When GdRuC4 (Pbam) is calculated with PBE+U, the largest local magnetic moment (spin contribution) is 6.880 μ_B.